Calculated properties

crystal  symmetry  system  functional  remark  surface energy [J/m²]
VWPd4  P4/mmm  (110) surface, 7.7 Å film  PET-OMAD-S (machine-learned potential)  -  2.23
La3RhPt2Sn3(10-10)  P-62m  13.1 Å thick film  HSE06 hybrid DFT  doubtful: it includes the strain energy of another functional's geometry  1.16
CaIrO4(010)  P2_1/c  5.1 Å thick film  HSE12s  doubtful: it includes the strain energy of another functional's geometry  0.70
HfTa5W6  Immm  (001) surface, 20.5 Å film  DFT-LDA  doubtful: it includes the strain energy of another functional's geometry  3.41
SrYAuSe3(010)  P2_1/m  4.1 Å thick film  GAM  doubtful: it includes the strain energy of another functional's geometry  0.35
VCo4Al5(101)  P4/mmm  8.3 Å thick film  r2SCAN meta-GGA  doubtful  2.48
RbHgBiBr6(11-20)  P312  14.6 Å thick film  r2SCAN meta-GGA  doubtful: the cells may differ in a second way, such as a distortion that only some of them made, so their differences needn't come from the stated change  0.08
Ta5Mo4(100)  I4/mmm  19.3 Å thick film  MS0  doubtful: it includes the strain energy of another functional's geometry  3.61
HfPo  P63/mmc  (10-10) surface, 9.6 Å film  DFT (PBEsol)  -  0.62
potassium niobate (KNbO3)  R-3  (10-11) surface plane, 9.1 Å thick film  AM05  doubtful: it includes the strain energy of another functional's geometry  0.39
MnCuGa(11-20)  P-6m2  10.2 Å thick film  r2SCAN meta-GGA  doubtful: it includes the strain energy of another functional's geometry  1.45
rubidium hexafluorobromate (RbBrF6)  R-3m  (11-20) surface plane, 3.9 Å thick film  r2SCAN meta-GGA  -  0.11
Mg4LaIr2(100)  P4_2/mnm  8.4 Å thick film  vdW-DF-C09  doubtful: it includes the strain energy of another functional's geometry  1.62
SrCa2Au3(101)  P4/mmm  6.9 Å thick film  r2SCAN+SOC  -  0.81
MoCoNi(11-20)  P3m1  6.5 Å thick film  MACE-MPA-0 (machine-learned potential)  -  2.33
Ca3Ag2F8  P2/m  (001) surface, 9.6 Å film  vdW-DF3-opt1  doubtful: it includes the strain energy of another functional's geometry  0.48
ZrHgS2(100)  C2/c  6.2 Å thick film  MACE-MPA-0 (machine-learned potential)  doubtful  0.31
AgS2(001)  Pa-3  6.1 Å thick film  HSE06 hybrid DFT  doubtful: it includes the strain energy of another functional's geometry  0.23
Mg3Ir2RhIn3(10-10)  P-62m  19.9 Å thick film  HISS  doubtful: it includes the strain energy of another functional's geometry  1.43
Hf3Pt2PdZnIn2(010)  Amm2  6.4 Å thick film  r2SCAN+SOC  doubtful: it includes the strain energy of another functional's geometry  1.78
Zr3Fe(110)  P4/mmm  9.0 Å thick film  EAM (force field)  -  1.78
orthorhombic barium vanadium sulfide(110)  -  11.5 Å thick film  r2SCAN meta-GGA  doubtful: this method may have relaxed the cell to another structure than the given one  0.32
ordered In0.2Al0.8Sb(100)  I-4  9.8 Å thick film  HISS+SOC  doubtful: it includes the strain energy of another functional's geometry  1.06
ZnSb2  P21/c  (001) surface, 8.6 Å film  DFT (PBEsol)  -  0.43